DFT results

Q: What does r2SCAN give for fcc Ag(311) surface (4.9-Å-thick slab)?
A: The surface energy is 1.1 J/m2.
In experiments on Ag (Fm-3m), the mean surface energy is 1.14 J/m² (crystal-vapour).

Task: estimate the HSE06 result for the (100) surface of UNCl (P4/nmm) (3.8 Å film) (remark: doubtful: it includes the strain energy of another functional's geometry).
Answer: surface energy 0.3 J/m2

Task: estimate the SevenNet-l3i5 (machine-learned potential) result for GaIn3PSb3(010) surface (Cm, no. 8) (4.4-Å-thick slab).
Answer: surface energy 0.3 J/m2

Task: estimate the HSE03 result for NiSrSi2(11-20) surface (R3m, no. 160) (9.7-Å-thick slab) (remark: doubtful: it includes the strain energy of another functional's geometry).
Answer: surface energy 0.9 J/m2

Q: What does r2SCAN+SOC give for Ga3PtSr(100) surface (Cmcm, no. 63) (6.3-Å-thick slab) (remark: doubtful: it includes the strain energy of another functional's geometry)?
A: The surface energy is 1.2 J/m2.

Task: estimate the HSE06 result for ordered Hf0.5Zr1.5Au(110) surface (P4mm, no. 99) (6.9-Å-thick slab) (remark: doubtful: it includes the strain energy of another functional's geometry).
Answer: surface energy 2.0 J/m2

Task: estimate the HSE06 result for ZnKP(11-20) surface (P-6m2, no. 187) (10.1-Å-thick slab).
Answer: surface energy 0.5 J/m2

Q: What does LDA give for HgLiCsF6(11-20) surface (P312, no. 149) (10.9-Å-thick slab) (remark: doubtful: it includes the strain energy of another functional's geometry)?
A: The surface energy is 0.4 J/m2.

Task: estimate the PBEsol result for AlScGe(100) surface (P4/nmm, no. 129) (3.9-Å-thick slab).
Answer: surface energy 1.4 J/m2

Q: What does PET-OMat-S (machine-learned potential) give for Pt5Fe4(110) surface (I4/mmm, no. 139) (17.0-Å-thick slab)?
A: The surface energy is 2.3 J/m2.

Q: What does SevenNet-l3i5 (machine-learned potential) give for Sr2NF(001) surface (Fd-3m, no. 227) (7.9-Å-thick slab)?
A: The surface energy is 0.4 J/m2.

Task: estimate the PET-MAD-S 1.6 (machine-learned potential) result for AgRaPoF(101) surface (P4/nmm, no. 129) (8.4-Å-thick slab).
Answer: surface energy 0.5 J/m2

Task: estimate the PBEsol result for AuRuTi2(110) surface (P4/mmm, no. 123) (10.7-Å-thick slab).
Answer: surface energy 1.9 J/m2

Task: estimate the SevenNet-0 (machine-learned potential) result for Rh3Mn2Sb(10-10) surface (P-3m1, no. 164) (3.8-Å-thick slab).
Answer: surface energy 1.8 J/m2

Q: What does PBEsol give for Ga5Mg(010) surface (C2/m, no. 12) (8.0-Å-thick slab)?
A: The surface energy is 0.8 J/m2.

Task: estimate the PET-MAD-S 1.6 (machine-learned potential) result for Ba3Se2Po(11-20) surface (P-3m1, no. 164) (9.5-Å-thick slab).
Answer: surface energy 0.6 J/m2

Q: What does PBEsol give for Ga2Co(001) surface (Cmcm, no. 63) (17.2-Å-thick slab)?
A: The surface energy is 1.6 J/m2.

Task: estimate the PBEsol result for Pt3Ba(11-20) surface (R-3m, no. 166) (9.1-Å-thick slab).
Answer: surface energy 1.4 J/m2

Task: estimate the HSE06 result for Y5SiSe4(100) surface (I4/m, no. 87) (18.1-Å-thick slab) (remark: doubtful: it includes the strain energy of another functional's geometry).
Answer: surface energy 0.9 J/m2

Q: What does r2SCAN+SOC give for W2Ti2C3(110) surface (C2/m, no. 12) (8.7-Å-thick slab) (remark: doubtful: it includes the strain energy of another functional's geometry)?
A: The surface energy is 3.1 J/m2.

Task: estimate the r2SCAN result for In2O3(001) surface (C2/m, no. 12) (13.2-Å-thick slab).
Answer: surface energy 1.0 J/m2

Q: What does PBEsol+U give for the (100) surface of FeAsO4 (Pmn21) (8.7 Å film) (remark: not the ground state; doubtful: it includes the strain energy of another functional's geometry)?
A: The surface energy is 0.8 J/m2.

Q: What does WC give for CdPb2SeTe2(110) surface (C2/m, no. 12) (4.2-Å-thick slab) (remark: doubtful: it includes the strain energy of another functional's geometry)?
A: The surface energy is 0.3 J/m2.

Q: What does HSE06 give for Sn6Cu3AuCo2(11-20) surface (P312, no. 149) (3.5-Å-thick slab) (remark: doubtful: it includes the strain energy of another functional's geometry)?
A: The surface energy is 0.9 J/m2.